formula  space group  functional  remark  magnetization M [μB per atom]
Eu3Cu2Se4  C2/m  r2SCAN meta-GGA  the magnetic order is undecided  2.3
TiAu6  P21/m  r2SCAN meta-GGA  -  0.0
NiIn2Sb3  Amm2  r2SCAN+rVV10  -  0.0
Sr2SnC3  C2/m  r2SCAN+rVV10  the magnetic order is undecided  0.0
K4(OCN)Br3  Pnma  SCAN  -  0.0
Nb2Cr4C3  P4/mmm  r2SCAN meta-GGA  -  0.2
La2AlWN5  P212121  r2SCAN meta-GGA  -  0.0
CoRh3O6  Pna21  r2SCAN+U  -  0.0
YGeO3  P-1  r2SCAN meta-GGA  -  0.0
Fe2Ni5Cu  P4/mmm  r2SCAN meta-GGA  -  1.2
RaTe3  P42/ncm  r2SCAN+rVV10  -  0.0
Fe3Co2Be  P4/mmm  r2SCAN meta-GGA  -  2.0
PdZrO3  P21/m  r2SCAN meta-GGA  -  0.0
Ta3Mo3C  Cm  r2SCAN meta-GGA  -  0.0
Pt2Au2IrO5  P4/mbm  r2SCAN meta-GGA  -  0.0
TiSi  P213  r2SCAN meta-GGA  -  0.0
CrIrO6  R-3  r2SCAN meta-GGA  -  0.0
HfNiAs2  C2/m  r2SCAN+rVV10  -  0.0
In3GaAl4As8  P-42m  r2SCAN meta-GGA  -  0.0
Ba2NbMoO6  I41/amd  r2SCAN meta-GGA  -  0.0
Li2CuScN2  R-3m  GGA-PBEsol  -  0.0
RbAu  Fm-3m  r2SCAN meta-GGA  -  0.0
TcCo2Zn  I4/mmm  GGA-PBEsol  -  0.2
PdC  P1  r2SCAN+rVV10  the magnetic order is undecided  0.2
Be3SiB2  I-42d  r2SCAN meta-GGA  -  0.0
Ti8OsCu2Te  Cmcm  HSE06+D3  -  0.0
Ga2V4O9  C2/c  r2SCAN+U  -  0.0
FeRuO4  Cmmm  r2SCAN meta-GGA  -  0.4
Ru2AgP3  Cmc21  r2SCAN+rVV10  -  0.0
CaCuSn  P63/mmc  r2SCAN meta-GGA  -  0.0
TiRuTeO7  C2221  r2SCAN+rVV10  -  0.0
ZnInPTe  P3m1  r2SCAN+rVV10  -  0.0